Simulation summary

| formula | symmetry | system | theory | ionization potential [eV] |
|---|---|---|---|---|
| GaInS₂ | Pnma | (100) slab | r²SCAN+rVV10 | 6.43 |
| InMg₂SbTe₂ | R3m | (112̄0) slab | r²SCAN+rVV10 | 5.22 |
| ThSn2O6 | C2/m | (10-1) surface | r²SCAN | 6.98 |
| BaCuO₄ | P1̄ | (001) slab | r²SCAN+U | 4.72 |
| In3Se2S2 | C2/m | (100) surface | r²SCAN | 5.44 |
| GaBi₂AsTe₆ | R3̄ | (0001) slab | r²SCAN+rVV10 | 5.23 |
| RuP₄ | C2/c | (130) slab | r²SCAN | 5.25 |
| Mg3As2 | P42/nmc | (101) surface | r²SCAN+rVV10 | 4.34 |
| AgBi3O6 | P21/c | (011) surface | r²SCAN | 5.48 |
| CsW₂NO₂F₁₄ | Pa3̄ | (110) slab | r²SCAN+rVV10 | 8.86 |
| Ga₃AsS₃ | Pmn2₁ | (100) slab | r²SCAN+rVV10 | 6.23 |
| Cd₄MgLi₂SiTe₈ | I4̄m2 | (100) slab | r²SCAN+rVV10 | 5.53 |
| Sn₂AuNaCl₆ | Pa3̄ | (100) slab | r²SCAN | 7.82 |
| BiTaO4 | Pnna | (010) surface | r²SCAN | 5.60 |
| CsIO₃ | R3m | (112̄0) slab | r²SCAN+rVV10 | 6.47 |
| Re₂MoCa₂O₁₂ | C2/c | (111̄) slab | r²SCAN | 8.05 |